Task: estimate the rev-vdW-DF2//r²SCAN+rVV10 result for the etch step (*Si)SiH3 + H(g) → *Si• + SiH4(g) (H• breaking the last Si-Si back bond; once the site has reacted with 2 H2) on H-terminated Si0.5Ge0.5(100)-(2×1) with one H per dimer atom (at a site with one Si that starts bonded to H at 1.48, H at 1.49, H at 1.49 and Si at 2.35 Å, whose 2.35 Å bond breaks, 1.22 nm² cell) (remark: not checked against measurements; may include the relief of strain in an etched pit; one random arrangement of the alloy).
Answer: reaction energy (from the separated reactants to the separated products) -1.38 eV, reaction energy (from the separated reactants to the adsorbed products, before desorption) -1.68 eV and desorption energy of the gaseous product 0.29 eV

Q: What does HSE06-D3(BJ)//r²SCAN+rVV10 give for the reaction O-H* + GaMe3 → O-GaMe2* + CH4 (GaMe3 = trimethylgallium) on amorphous SiO2 with 4.1 OH/nm² (1.45 nm² surface unit cell) (remark: not checked against measurements; one patch of a glass that a learned potential made; the slab has a lower form)?
A: The reaction energy (from the separated reactants to the adsorbed products) is -1.73 eV, the reaction energy (from the separated reactants to the separated products) is -1.64 eV and the desorption energy of the gaseous product is 0.09 eV.

Q: What does optB88-vdW//rev-vdW-DF2 give for the loss of one Cl atom from adsorbed MoO2Cl2 to the Mo(110) surface, leaving MoO2Cl* and Cl* (remark: this method puts whole depositions too far uphill)?
A: The reaction energy (each species adsorbed separately) is -0.40 eV.

Q: What does optB88-vdW//r²SCAN+rVV10 give for the reaction MoF6 → MoF5* + F* (with one of the surface's O pulled off it and onto the Mo in the product's settled form) on amorphous HfO2 with 6.7 OH/nm² (1.19 nm² surface unit cell) (remark: not checked against measurements; one patch of a glass that a learned potential made; other bonds change too)?
A: The reaction energy (from the separated reactants to the adsorbed products, with the surface annealed) is -2.93 eV.

Task: estimate the r²SCAN on r²SCAN+rVV10 geometries result for the reaction Si-O + H2O → Si-OH + H-O of one molecule with one Si-O bond in vitreous HfSiO4 (one site chosen for a low-lying TS, bond length 1.65 Å, attacked Si neighbors: 4 O, leaving O neighbors: 1 Si + 2 Hf, angles to the bond: 102°, 127°) (remark: the same calculation in r2SCAN+rVV10 missed its lab check on reaction energies; a learned potential made the glass; other bonds change too; the search is unsure in glasses with a metal; the attacked bond doesn't fully break).
Answer: reaction energy (from the free gas and the empty glass, negative if favourable) -0.52 eV

Q: What does rev-vdW-DF2 give for the reaction Al(N(CH3)2)Br* → AlBr* + N(CH3)2* on Al-terminated γ-TiAl(110) (remark: this method puts whole depositions too far uphill)?
A: The reaction energy (each species adsorbed separately) is 0.42 eV.

Q: What does r²SCAN+rVV10//rev-vdW-DF2 give for N(CH3)2 loss from surface-bound Al(N(CH3)2), with both fragments remaining adsorbed, on Al/Rh-terminated RhAl(110) (remark: this method puts whole depositions too far uphill)?
A: The reaction energy (each species adsorbed separately) is 0.86 eV.

Q: What does optB88-vdW//rev-vdW-DF2 give for CH3CH2CH(ads) → CH3CH2C(ads) + H(ads) on ε-TaN(10-11) (N termination) (remark: not checked against measurements)?
A: The reaction energy (each species adsorbed separately) is -0.75 eV.

Q: What does r²SCAN+rVV10//rev-vdW-DF2 give for the reaction cyclo[C(CH3)(NCH3)N(CH3)Si]* → SiC(CH3)(NCH3)2* on Ru(10-11) (remark: not checked against measurements; a pose with a barely broken bond is lower)?
A: The reaction energy (each species adsorbed separately) is 0.63 eV.

Q: What does optB88-vdW//rev-vdW-DF2 give for the reaction SiOCH(CH2N(CH3)2)(CH3)* → dmap* + Si* on Si-terminated NiSi2(111) (dmap: 1-dimethylamino-2-propoxide) (remark: not checked against measurements)?
A: The reaction energy (each species adsorbed separately) is -0.63 eV.

Q: What does optB88-vdW//r²SCAN+rVV10 give for the reaction EtOH → OEt* + H* (by O-H scission; EtOH = ethanol) on amorphous Al2O3 with 7.2 OH/nm² (1.11 nm² surface unit cell) (remark: not checked against measurements; one patch of a glass that a learned potential made; the product is barely a minimum; the slab has a lower form)?
A: The reaction energy (from the separated reactants to the adsorbed products) is -0.63 eV.

Task: estimate the r²SCAN+rVV10//rev-vdW-DF2 result for the reaction Al(CH3)F2* → AlF2* + CH3* on Al-terminated RuAl(100) (remark: this method puts whole depositions too far uphill).
Answer: reaction energy (each species adsorbed separately) 1.25 eV

Q: What does optB88-vdW//rev-vdW-DF2 give for Si2H6(a) → SiH3SiH2(a) + H(a) on Si-terminated t-MoSi2(112) predosed to a coverage of 12.1 O atoms/nm² (1.24 nm² surface supercell) (remark: not checked against measurements; the surface itself rearranges; the layer has a lower arrangement that the search missed; may include a further rebuilding of the surface)?
A: The reaction energy (each species adsorbed separately) is -0.09 eV.

Task: estimate the optB88-vdW//r²SCAN+rVV10 result for the reaction HfCl4 → HfCl3* + Cl* at a full inhibitor layer of bis(dimethylamino)dimethylsilane (bound by SiMe2(NMe2)2 → SiC6H17N2* + ½ H2; 1.2 per nm²), less one molecule per cell, on clean (111) facet of Pt (1.67 nm² surface unit cell) (remark: not checked against measurements).
Answer: reaction energy (from the separated reactants to the adsorbed products) -1.84 eV

Task: estimate the RPBE//rev-vdW-DF2 result for splitting of chemisorbed SiH2 into adsorbed SiH and a hydrogen adatom on Si-terminated Mo5Si3(110) (remark: not checked against measurements).
Answer: reaction energy (each species adsorbed separately) -0.25 eV

Task: estimate the rev-vdW-DF2 result for the reaction Si3H8* + Cl* → SiH3SiH2SiH2* + HCl* on Si-terminated C54-TiSi2(111) (remark: not checked against measurements).
Answer: reaction energy (each species adsorbed separately) 0.64 eV